Simulation summary

crystal & space group & functional & remark & DOS near EF (about ±0.4 eV) [states/eV per atom] \\
\hline
orthorhombic Ti2SiPb & Pmmm & LDA & doubtful: the cell's symmetry or starting geometry may have kept it from a lower structure & 0.709 \\
hexagonal WSiC2 & P6_3mc & LDA & - & 0.453 \\